YSeI in Pmmn by HSE06+D3 (remark: without LO-TO splitting) => highest Γ-point phonon frequency 202 cm⁻¹